First-principles data

formula, space group, theory, enthalpy of mixing ΔH_mix from the P63mc end members BN and AlN [meV per atom]
AlBN₂, "Cm, #8", PET-MAD-S 1.6+D3(BJ) (machine-learned potential), 346.8